r2SCAN+rVV10 run on ZrGaSe (#129), plane: (0 0 1), along: 1 0 0 finished: ideal shear strength (ISS) = 9.7 GPa, shear strain at maximum shear stress = 16 %
r2SCAN+rVV10 run on Zr2Ga2TeSe (#99), plane: (0 0 1), along: 1 0 0 finished: ideal shear strength (ISS) = 4.7 GPa, shear strain at maximum shear stress = 10 %